Calculated properties

According to PBEsol, Zn2GeSiN4 (I-4) has an electron effective mass of 0.25 m_0.
At the PBEsol+D3 level, LiSb3O4I2 (Amm2) shows an electron effective mass of 0.29 m_0.
At the optB88-vdW level, AgAl2S3I (Cm) shows an electron effective mass of 0.25 m_0.
At the r2SCAN level, MgCN2 (magnesium cyanamide) (R-3m) (under 16 GPa) shows an electron effective mass of 0.94 m_0.